Computed values

compound & symmetry & functional & result \\
\hline
Hf₄SnTe₅ & C2/m & r²SCAN+rVV10 & unscreened plasma energy of free electrons 3.21 eV; least unscreened plasma energy over polarisations 1.98 eV; lowest plasmon 17.58 eV; sunlight absorbed by an opaque piece 57 %; daylight through a 10 nm film 38 %; width of hyperbolic range 0.18 eV \\
Zr₃Rh₄Ge₄ & Immm & r2SCAN & unscreened plasma energy of free electrons 3.06 eV; least unscreened plasma energy over polarisations 2.38 eV; lowest plasmon 19.31 eV; sunlight absorbed by an opaque piece 46 %; daylight through a 10 nm film 21 %; width of hyperbolic range 0.00 eV \\
CaNi₅Si₃ & Cmcm & r2SCAN & unscreened plasma energy of free electrons 3.14 eV; least unscreened plasma energy over polarisations 2.77 eV; lowest plasmon 17.60 eV; plasmonic quality −ε1/ε2 at 633 nm 0.29; sunlight absorbed by an opaque piece 41 %; daylight through a 10 nm film 29 % \\
Y₂Ni₁₂P₇ & P3̄ & r2SCAN & unscreened plasma energy of free electrons 2.48 eV; least unscreened plasma energy over polarisations 1.86 eV; lowest plasmon 19.90 eV; plasmonic quality −ε1/ε2 at 633 nm 0.07; sunlight absorbed by an opaque piece 46 %; daylight through a 10 nm film 32 % \\